Computed values

Within r²SCAN+rVV10, monoclinic PbCdI4 (C2/m) is found to have an electron effective mass along the b axis of 0.33 m₀, a m_e* at 3° from the ab-plane normal of 0.44 m₀ and an electron effective mass at 3° from the a axis of 0.81 m₀.
Within r²SCAN, Zr3Au2Al (Fd-3m) is found to have a mean atoms-in-molecules (AIM) basin volume for Zr of 18.6 Å³, a mean atoms-in-molecules (AIM) basin volume for Au of 26.4 Å³ and a mean atoms-in-molecules (AIM) basin volume for Al of 9.0 Å³.